First-principles data

Crystal & Symmetry & System & Method & Remark & Result & experimental value \\
\hline
trigonal V$_{3}$S$_{4}$Se$_{2}$ & P$\bar{3}$m1, no. 164 & uniaxial strain ε = +1% along [11$\bar{2}$0] & PBE+D2 & - & spin polarisation near the Fermi level 0.22 %; largest spin moment on one atom 0.182 μB & - \\
hexagonal Al$_{2}$TeSe & P6$_{3}$mc, no. 186 & - & vdW-DF-C09 & - & hole mass (harmonic mean over directions) 0.311 m_e & - \\
hexagonal Cu$_{2}$InGaO$_{4}$ & P$\bar{6}$m2, no. 187 & - & BLYP+D3(BJ) & - & volume 12.8 Å³ per atom & - \\
orthorhombic CoNiSi$_{2}$ & Pmn2$_{1}$, no. 31 & (100) plane strained biaxially by -1% & GGA-PBE & - & density of states within about 0.2 eV of the Fermi level 0.341 states/eV per atom; energy relative to the unstrained cell 0.672 meV/atom; mean in-plane stress, positive in tension -1.101 GPa & - \\
rhombohedral CdHgSTe & R3m, no. 160 & - & GGA-PBEsol & - & lattice constant a 4.375 Å; lattice constant c 21.50 Å; density 6.606 g/cm³; mean distance to the nearest neighbour 2.602 Å; shortest distance from Te to its first shell of neighbours 2.765 Å; longest distance from Te to its first shell of neighbours 2.815 Å & - \\
rhombohedral Li$_{4}$AgCl$_{5}$ & R$\bar{3}$m, no. 166 & uniaxial strain ε = +1% along [11$\bar{2}$0] & GGA-PBE & - & volume 18.2 Å³ per atom & - \\
rock-salt InN & - & - & GGA-PBEsol & - & density 8.564 g/cm³; mean distance to the nearest neighbour 2.320 Å; lattice constant a 4.640 Å; mean distance from the In site to its 6 nearest neighbours 2.320 Å & InN (wurtzite, P63mc): density 6810 kg/m³ (300 K) \\
tetragonal RbAgS & P4/nmm, no. 129 & - & GGA-PBEsol & doubtful & static dielectric constant 15.9 & - \\
monoclinic C$_{2}$Si$_{3}$ & Cm, no. 8 & uniaxial strain ε = -2.4% along [100] & Tersoff (force field) & - & volume 11.8 Å³ per atom & - \\
CdHgI4 & P-4m2 & - & PBE+D3(BJ) & - & elastic constant C13 10.62 GPa; elastic constant C33 15.15 GPa; elastic constant C44 6.90 GPa & - \\
monoclinic Sc$_{3}$GaN$_{4}$ & Pm, no. 6 & - & rev-vdW-DF2 & - & theoretical band gap 1.14 eV & - \\
trigonal Sn$_{7}$Si$_{5}$ & P3m1, no. 156 & - & SCAN & - & theoretical band gap 0.00 eV & - \\